First-principles data

crystal	system	method	remark	result
gaseous Sn(hmds)⁻	triplet, anion of: (bis(trimethylsilyl)amido)tin	ωB97X-D3(BJ)	-	distance between Sn and N 2.205 Å
gaseous Sn(NMe2)3⁻	singlet, anion of: tris(dimethylamido)tin	ωB97X-D3(BJ)	-	distance from the tin centre to a ligand nitrogen atom 2.121 Å; smallest N–Sn–N bond angle 90 deg; largest angle subtended at Sn by two N atoms 103 deg
gaseous Sn(hmds)	name: (bis(trimethylsilyl)amido)tin	ωB97X-D3(BJ)	-	distance between Sn and N 2.036 Å
gaseous Sn(NMe2)2	name: bis(dimethylamido)tin	ωB97X-D3(BJ)	-	distance from the tin centre to a ligand nitrogen atom 2.032 Å; N–Sn–N valence angle 99 deg
gaseous Sn(NH2)3⁺	singlet, cation of: triamidotin	ωB97X-D3(BJ)	a structure keeps a stray imaginary mode	distance from the tin centre to a ligand nitrogen atom 1.924 Å; N–Sn–N valence angle 120 deg